{"compound": "trigonal NbVCTe2", "space_group": "P3m1", "method": "r2SCAN+rVV10", "total DOS at the Fermi energy calculated with SOC [per eV per atom]": 0.23}
{"compound": "orthorhombic La5IrIn2", "space_group": "Pbam", "method": "r²SCAN", "real part ε_1 of the complex permittivity for 633 nm light": -2.9, "absorptive part ε_2 of the complex permittivity for 633 nm light": 18}
{"compound": "monoclinic CaScMg4", "space_group": "C2/m", "method": "r²SCAN", "formation energy [eV/atom]": -0.02}
{"compound": "trigonal KMgAsI6", "space_group": "P312", "method": "r2SCAN+rVV10 shifted to the HSE06 gap", "refractive index perpendicular to the c axis at 589 nm": 2.57, "real part of the refractive index for E ∥ c at 589 nm": 2.45}
{"compound": "hexagonal Ti5CoSn3", "space_group": "P63/mcm", "method": "r2SCAN + spin-orbit coupling", "orbital contribution to the Co magnetic moment with spins oriented along the c axis [Bohr magnetons]": 0.071, "Co orbital magnetic moment (spin quantization axis along a) [Bohr magnetons]": 0.062}
{"compound": "hexagonal La3Pd2In3", "space_group": "P-62m", "method": "r²SCAN", "indium 5s occupation number per atom": 1.2, "occupied In 5s band center relative to the Fermi level [eV]": -5.27, "indium 5p occupation number per atom": 2.0, "occupied In 5p band center relative to the Fermi level [eV]": -1.77}
{"compound": "CeIrPtSi2", "space_group": "P4/nmm", "method": "r²SCAN", "average volume per atom [Å^3/atom]": 17.4}
{"compound": "monoclinic C13H10N2O4", "space_group": "Pc", "method": "r2SCAN+rVV10", "nitrogen 2p occupation number per atom": 2.7, "N 2p-band center vs. VBM (occupied states) [eV]": -7.08}
{"compound": "orthorhombic AuGaTe2", "space_group": "Ibam", "method": "r2SCAN+rVV10", "bulk-to-shear modulus ratio": 1.53, "longitudinal speed of sound [km s⁻¹]": 2.52, "transverse elastic wave velocity v_t [km s⁻¹]": 1.49, "average sound speed v_avg [km s⁻¹]": 1.65, "θ_Debye [K]": 161, "glass limit of κ_lat [W/(m·K)]": 0.33}
{"compound": "hexagonal HfPdZn4", "space_group": "P6/mmm", "method": "r²SCAN", "formation energy [eV/atom]": -0.34}
{"compound": "tetragonal LaAg3Zn", "space_group": "I4mm", "method": "r²SCAN", "plasma energy ħω_p [eV]": 4.36, "Fermi velocity v_F (rms) [×10⁵ m/s]": 5.31, "interconnect figure of merit ρλ [×10⁻¹⁶ Ω m²]": 14.6, "ω_p,min [eV]": 4.22, "maximum plasma frequency [eV]": 4.63, "product of resistivity and electron mean free path along the most favourable axis [×10⁻¹⁶ Ω m²]": 14.0}
{"compound": "tetragonal Li2Cu2TiS4", "space_group": "I-42m", "method": "HSE", "calculated bandgap [eV]": 2.73}
{"compound": "chloraluminite (AlCl3·6H2O)", "method": "r2SCAN+rVV10", "d_NN(O–H) [Å]": 0.99, "d_NN(Al–O) [Å]": 1.88, "d_NN(H–Cl) [Å]": 2.02}
{"compound": "triclinic C11H19N4O4P", "space_group": "P-1", "method": "r2SCAN+rVV10", "oxygen 2p occupation number per atom": 5.0, "O 2p-band center vs. VBM (occupied states) [eV]": -3.34, "nitrogen 2p occupation number per atom": 3.3, "N 2p-band center vs. VBM (occupied states) [eV]": -5.35}
{"compound": "monoclinic Ca3La2Rh2", "space_group": "C2/m", "method": "r²SCAN", "modulus of elasticity in shear [GPa]": 17.3, "Young's modulus [GPa]": 43.8, "Poisson's ratio σ": 0.27, "ρ [g cm⁻³]": 4.71, "hydrostatic bulk modulus [GPa]": 30.6, "universal anisotropy": 0.26}
{"compound": "orthorhombic Sr2Pb", "space_group": "Pnma", "method": "r²SCAN", "⟨V_Bader⟩(Sr) [Å3]": 24.7, "⟨V_Bader⟩(Pb) [Å3]": 67.9}
{"compound": "Fe2Ni5Ga", "space_group": "Fmmm", "method": "r²SCAN", "ratio of absorption cross-section to particle volume for a small sphere suspended in water at wavelengths of 400 to 700 nm [μm²/μm³]": 14, "ratio of absorption cross-section to particle volume for a small sphere suspended in water at wavelengths of 700 to 1350 nm [μm²/μm³]": 4.4}
{"compound": "cubic LaNi4In", "space_group": "F-43m", "method": "r²SCAN", "ε″ (interband, 0.5 eV)": 82, "ε″ (interband, 0.75 eV)": 65, "ε″ (interband, 1 eV)": 45, "ε″ (interband, 1.25 eV)": 41, "ε″ (interband, 1.5 eV)": 29, "ε″ (interband, 2 eV)": 16}
{"compound": "monoclinic V(BF4)2", "space_group": "C2/c", "method": "r2SCAN+U", "magnetic moment at the V site [Bohr magnetons]": 2.31}
{"compound": "CrRh2Ir5", "space_group": "I4/mmm", "method": "r²SCAN", "remark": "metallic, and in good metals electrons carry most of the heat", "bulk-to-shear modulus ratio": 1.57, "longitudinal speed of sound [km s⁻¹]": 5.68, "transverse elastic wave velocity v_t [km s⁻¹]": 3.33, "average sound speed v_avg [km s⁻¹]": 3.69, "θ_Debye [K]": 458, "glass limit of κ_lat [W/(m·K)]": 1.2}
{"compound": "Yb4As3", "space_group": "I-43d", "method": "r²SCAN", "reflectivity for light of wavelength 450 nm [%]": 39, "reflectivity for light of wavelength 550 nm [%]": 26, "reflectivity for light of wavelength 633 nm [%]": 31, "reflectivity for light of wavelength 650 nm [%]": 33}
{"compound": "monoclinic MnCo5", "space_group": "C2/m", "method": "r²SCAN", "magnetic moment at the Mn site [Bohr magnetons]": 3.35}
{"compound": "monoclinic Sc3CoSn3", "space_group": "C2/m", "method": "r²SCAN", "⟨V_Bader⟩(Sc) [Å3]": 12.8, "⟨V_Bader⟩(Co) [Å3]": 19.0, "⟨V_Bader⟩(Sn) [Å3]": 30.9}
{"compound": "monoclinic Na2Li2PbO4", "space_group": "C2/m", "method": "r²SCAN", "m_e* at 8° from the ab-plane normal [m0]": 0.39, "conduction-band effective mass along b [m0]": 0.41, "electron effective mass at 8° from the a axis [m0]": 0.49}
{"compound": "tetragonal Na3Li2Br3Cl2", "space_group": "I4/mmm", "method": "r2SCAN+rVV10 shifted to the HSE06 gap", "refractive index n (λ → ∞)": 1.66, "electronic dielectric constant": 2.74, "n(589 nm)": 1.68, "birefringence Δn at long wavelengths": 0.006, "birefringence at 589 nm": 0.005, "Abbe number (ν_d)": 39}
{"compound": "orthorhombic Bi2CoO3(SO4)", "space_group": "Pbcm", "method": "r2SCAN+U+rVV10 shifted to the HSE06 gap", "absorption threshold for vertical transitions at α = 1 μm⁻¹ [eV]": 4.24, "calculated excess of the optical onset over the energy gap [eV]": 0.32, "absorption threshold for vertical transitions at α = 10 μm⁻¹ [eV]": 5.02, "α_dir(589 nm) [per μm]": 0.00, "ideal solar conversion efficiency of a 0.5 micron thick PV cell without phonon-assisted absorption [%]": 0.0}
{"compound": "RbNaBr2", "space_group": "R-3m", "method": "HSE", "calculated minimum direct energy gap [eV]": 5.36, "calculated E_g (with SOC) [eV]": 5.19, "calculated minimum direct band gap with spin-orbit coupling [eV]": 5.19}
{"compound": "triclinic EuOsO4", "space_group": "P-1", "method": "r²SCAN", "Eu 5d PDOS at E_F (states/eV/Eu atom)": 0.038, "Eu 4f PDOS at E_F (states/eV/Eu atom)": 1.60, "Os 5d PDOS at E_F (states/eV/Os atom)": 0.48, "O 2p PDOS at E_F (states/eV/O atom)": 0.15}
{"compound": "Sr2PtGa3", "space_group": "P-6m2", "method": "r²SCAN", "maximum ρλ over the transport axes [×10⁻¹⁶ Ω m²]": 35.7}
{"compound": "tetragonal Rb4Ca3Br10", "space_group": "I4/mmm", "method": "r2SCAN+rVV10 shifted to the HSE06 gap", "refractive index perpendicular to the c axis at 589 nm": 1.71, "real part of the refractive index for E ∥ c at 589 nm": 1.72}
{"compound": "C5H6ClCrNO3", "space_group": "Cc", "method": "r2SCAN+rVV10", "⟨V_Bader⟩(N) [Å3]": 12.8, "⟨V_Bader⟩(H) [Å3]": 5.0, "⟨V_Bader⟩(Cr) [Å3]": 7.7, "⟨V_Bader⟩(C) [Å3]": 11.0, "⟨V_Bader⟩(O) [Å3]": 18.3, "⟨V_Bader⟩(Cl) [Å3]": 32.3}
{"compound": "tetragonal SrMg2Ga", "space_group": "P4/nmm", "method": "r²SCAN", "real part ε_1 of the complex permittivity for 633 nm light": -12, "absorptive part ε_2 of the complex permittivity for 633 nm light": 20}